Simulation summary

NaLi2MoF6 (R-3) was studied in hybrid DFT (HSE06), where its calculated electronic band gap equals 4.53 eV.
ZnMg3S4 (P-43m) was studied in B1WC, where its calculated electronic band gap equals 3.94 eV.
CdCu7S5Se3 (P3m1) was studied in hybrid DFT (HSE06), where its calculated electronic band gap equals 0.00 eV.
Ga2Au5Ca (Immm) was studied in hybrid DFT (HSE06), where its calculated electronic band gap equals 0.00 eV.
In4NAs3 (P3m1) (uniaxially strained by +3% along [0001]) was studied in DFT (PBEsol), where its calculated electronic band gap equals 0.00 eV.
Zr3S5Se (R3) was studied in GW (G₀W₀@r2SCAN), where its calculated electronic band gap equals 1.78 eV.
Within revTPSS, Ga2InSc2N5 (R3m) is found to have a calculated electronic band gap of 0.87 eV.
Al4Rh2Mn (R-3m) (fixed MnCo2Al4 cell) was studied in DFT (LDA), where its calculated electronic band gap equals 0.00 eV.
CdCu2O4 (I4_1/a) (ε_biax = +3% in the (001) plane) was studied in SCAN0, where its calculated electronic band gap equals 2.77 eV.
In2Sc2P3F3 (C2) (uniaxially strained by +1.5% along [010]) was studied in DFT (PBEsol), where its calculated electronic band gap equals 0.38 eV.
Within DFT (PBEsol), Co2SrSiGe (I4mm) is found to have a calculated electronic band gap of 0.00 eV.
Ag5SbTe4 (C2/m) was studied in SOGGA, where its calculated electronic band gap equals 0.00 eV.